r2SCAN gives an O atom (bonded to 3 In and 1 Zn; 3.35 Å from the defect) at an O vacancy (charge +2; the missing O was bonded to 2 In and 2 Zn; nearest metals Zn at 2.4 Å, In at 2.4 Å, In at 2.4 Å, Zn at 2.9 Å and Zn at 3.4 Å) in amorphous In-Ga-Zn-O (In:Ga:Zn = 1:1:4) (remark: such values missed their lab check; a learned potential made the glass) an oxygen-17 quadrupolar coupling C_Q of -2.52 MHz and an EFG tensor asymmetry of 0.53. r2SCAN with semicore states predicts that an O atom (bonded to 2 In and 2 Zn at 2.05 to 2.14 Å) in amorphous In-Ga-Zn-O (In:Ga:Zn = 4:2:3) (pristine, quenched model 3) (remark: such values missed their lab check; a learned potential made the glass) has an oxygen-17 quadrupolar coupling C_Q of 1.52 MHz.